Simulation summary

H abstraction from CH₃CH₂OH* to give CH₃CH₂O* and H* on Mo(110) bearing 1.7 PhEt per nm², 1.75 nm² cell, PhEt: ethylbenzene
functional: rev-vdW-DF2
remark: the search may have missed a lower arrangement of the layer
oxygen-hydrogen distance in the activated complex (bond being broken): 1.17 Å
absolute value of the transition-state imaginary frequency, frozen slab: 1008 cm⁻¹
Bader charge on the adsorbate in the transition state (net): -0.39 e
E_ZPE(TS) − E_ZPE(IS): -0.17 eV